Task: estimate the DFT-HSE06 result for a LaRh2P2(100) slab (space group #129) (thickness t = 6.2 Å).
Answer: calculated band-gap energy 0.0 eV

Task: estimate the PET-OMat-S (machine-learned potential) result for CaRhZn2 (space group #63).
Answer: volume 19 Å³ per atom

Q: What does DFT-PBEsol give for a neutral B-on-Al antisite defect (B(Al)) in rhombohedral NdAl3B4O12 (supercell of 40 atoms) (remark: doubtful)?
A: The calculated largest energy gap near the Fermi level is 0.982 eV and the calculated ε(lowest unoccupied) − ε(highest occupied) is 0.336 eV.

Task: estimate the DFT-HSE06 result for a Mo substitutional on Ni (Mo(Ni)) in Ni2In3 (space group #164) (1 in every 12 substituted) (remark: doubtful).
Answer: substitutional energy 2.6 eV

Task: estimate the r²SCAN+rVV10 result for the (010) surface of RuNi5 (space group Pmmn) (3.7 Å film).
Answer: density of states within about 0.2 eV of the Fermi energy 0.976 states/eV per atom, spin polarization near E_F -59.22 % and maximum spin magnetic moment on a single atom 1.571 μ_B

Q: What does PET-MAD-S 1.6 (machine-learned potential) give for Mg4AuZn3 (space group #166)?
A: The compression modulus is 57 GPa.

Task: estimate the rMS-RPBEl result for a neutral Mn vacancy in CaMn2Bi2 (space group P-3m1) (30-atom cell) (remark: doubtful: the moment doesn't fit the electron count, so bands are partly filled on this k-mesh).
Answer: calculated ε(lowest unoccupied) − ε(highest occupied) 0.000 eV

Task: estimate the DFT-HSE06 result for a MgB2C2(001) slab (space group #58) (thickness t = 5.5 Å).
Answer: avg. NN distance r_NN 1.606 angstrom, film thickness (nucleus to nucleus) 4.721 angstrom and minimum interatomic distance 1.400 angstrom

Q: What does DFT-HSE06 give for the (100) surface of CsCaBr3 (space group Cmcm) (4.3 Å film)?
A: The EA is 2.3 eV.

Task: estimate the DFT-r2SCAN result for RuCo2Al3 (space group #123).
Answer: unit-cell parameter a 2.889 angstrom and unit cell dimension c 8.627 angstrom

Q: What does DFT-PBEsol give for a La2Al2Ge(100) slab (space group #63) (thickness t = 8.2 Å) (remark: doubtful: the cells may differ in a second way, such as a distortion that only some of them made, so their differences needn't come from the stated change)?
A: The work function is 3.2 eV.

Q: What does DFT-r2SCAN give for a Co8Al(001) slab (space group #139) (thickness t = 3.5 Å)?
A: The avg. NN distance r_NN is 2.429 angstrom, the film thickness (nucleus to nucleus) is 2.146 angstrom and the minimum interatomic distance is 2.406 angstrom.

Task: estimate the DFT-PBEsol result for a RbPtO6I(11-20) slab (space group #149) (thickness t = 7.8 Å).
Answer: EA 5.7 eV

Q: What does PBEsol+DMFT give for the (010) surface of CoPt2Cu4 (space group Immm) (3.6 Å film)?
A: The highest long-lived on-site d-electron moment in the paramagnetic (PM) phase is 1.877 μ_B and the max. instantaneous d moment is 1.966 μ_B.

Task: estimate the HISS result for a Zr2Ni4ZnAl(10-10) slab (space group #164) (thickness t = 10.5 Å).
Answer: calculated band-gap energy 0.0 eV

Q: What does HSEsol give for MnFe3Ni (space group R3m)?
A: The calculated band-gap energy is 0.0 eV.

Task: estimate the OFR2 result for V7Cr (space group #139).
Answer: density of states within about 0.2 eV of the Fermi energy 1.627 states/eV per atom

Q: What does DFT-r2SCAN give for an Y2PtSi(001) slab (space group #11) (thickness t = 7.3 Å)?
A: The E_surf is 1.3 J m-2.

Task: estimate the DFT-r2SCAN result for an AuCu I(101) slab (thickness t = 15.5 Å).
Answer: work function 5.0 eV

Q: What does DFT-r2SCAN give for Ba4ZnHgAsP3 (space group #1) (remark: doubtful: it includes the strain energy of another functional's geometry)?
A: The alloy formation enthalpy from the P1 parent compounds Ba4Hg2AsP3 and Ba4Zn2AsP3 is 8.821 meV/atom.

Q: What does DFT-r2SCAN give for a neutral O vacancy defect (Vac(O)) in KMnCO3F (space group #188) (42-atom cell, chemical potentials of the pure elements) (remark: not the ground state)?
A: The formation enthalpy is 4.5 eV.

Q: What does r²SCAN+D3(BJ)-ATM give for the (100) surface of K2CuNbSe4 (space group Fddd) (5.7 Å film) (remark: doubtful: it includes the strain energy of another functional's geometry)?
A: The E_surf is 1.0 J m-2.

Q: What does r²SCAN+SOC give for a Cd substitutional on Al (Cd(Al)) in B2 CoAl (space group #221) (1 in every 16 substituted)?
A: The density of states within about 0.4 eV of the Fermi energy is 0.401 states/eV per atom.

Task: estimate the PET-OMat-S (machine-learned potential) result for MgLaCd (space group #63).
Answer: enthalpy of formation -0.2 eV atom⁻¹

Q: What does r²SCAN+SOC give for a neutral Zn vacancy defect (Vac(Zn)) (site 1 of 5) in TiAg3Zn12 (space group #123) (32-atom cell, chemical potentials of the pure elements) (remark: doubtful: it includes the strain energy of another functional's geometry)?
A: The formation enthalpy is 1.6 eV.

Task: estimate the DFT-r2SCAN result for a neutral Pt vacancy defect (Vac(Pt)) (site 2 of 5) in Pt5S4Se5Te (space group #156) (45-atom cell, chemical potentials of the pure elements) (remark: doubtful: it includes the strain energy of another functional's geometry).
Answer: formation enthalpy 3.6 eV

Task: estimate the DFT (LDA) result for Ag substituting for Sn (site 1 of 2) in SnS2 (space group R-3m) (1 in 12) (remark: doubtful).
Answer: net magnetic moment of the simulation cell (spin only) 0.000 μ_B and maximum spin magnetic moment on a single atom 0.000 μ_B

Task: estimate the DFT-PBEsol result for a neutral Te vacancy defect (Vac(Te)) (site 4 of 5) in CdHg2Zn2Te5 (space group #8) (supercell of 30 atoms).
Answer: mean radial shift ⟨Δr⟩ of the defect's first neighbours (negative if inward) -0.446 angstrom and displacement d_max of the most displaced host atom 0.949 angstrom

Q: What does BEEF-vdW give for a neutral N vacancy defect (Vac(N)) (next to 3 Ge and 1 Si) in ZrGe4SiN8 (space group #160) (28-atom cell, chemical potentials of the pure elements)?
A: The formation enthalpy is 2.5 eV.

Task: estimate the DFT-HSE06 result for the (100) surface of Ba3LaO4 (space group I4/mmm) (10.7 Å film) (remark: doubtful: it includes the strain energy of another functional's geometry).
Answer: E_surf 0.3 J m-2

Task: estimate the DFT (LDA) result for a neutral C vacancy defect (Vac(C)) in Ge7C (space group #160) ((111) biaxial strain ε = -1.6%, 32-atom cell, Ge-rich limit) (remark: doubtful: it includes the strain energy of another functional's geometry).
Answer: formation enthalpy 2.3 eV

Task: estimate the DFT-PBEsol result for a Cd3Zn2S5(100) slab (space group #44) (thickness t = 4.0 Å).
Answer: E_surf 0.4 J m-2